First-principles data

| Crystal | Functional | Remark | Calculated Tauc gap [eV] | Refractive index (633 nm) |
|---|---|---|---|---|
| amorphous Si₀.₇₈Al₀.₂₂O₀.₇₅₆N₀.₇₅₆ | r2SCAN with HSE06's shift | a learned potential made the glass | 5.07 | 1.820 |
| amorphous Si₀.₈B₀.₂O₀.₉₅N₀.₆₃₃ | r2SCAN with HSE06's shift | a learned potential made the glass | 5.17 | 1.683 |